DFT results

crystal	space group	method	result
Sn2Si3C4Ge	P3m1, trigonal	HSE06	E_form 0.50 eV atom⁻¹
intermetallic PtPdAgZn	Pmmm, orthorhombic	HSE06	compression modulus 153 GPa